DFT results

According to DFT-r2SCAN, orthorhombic Sc5Rh2Ga5 (Immm) has an interband ε2 (3 eV) of 13 and an interband ε2 (5 eV) of 9.8. According to r2SCAN+rVV10, monoclinic Na2In2GeS6 (Cc) has an electron mass (at 3° from [101]) of 0.46 m_e, an electron mass (at 4° from [10−1]) of 0.55 m_e and an electron mass (along b) of 0.56 m_e. According to DFT-r2SCAN, orthorhombic ordered ScAs0.75P0.25 (Cmmm) has a reflectance (450 nm) of 40 %, a reflectance (550 nm) of 41 %, a reflectance (633 nm) of 42 % and a reflectance (650 nm) of 43 %. According to r2SCAN+rVV10, monoclinic PbC10N2H8Br2 (C2/m) has a calculated band gap of 2.31 eV.